Calculated properties

Y3Mn2Si3 in Cmcm, No. 63 was studied in GGA-PBE, where its cell volume per atom equals 19 Å^3/atom.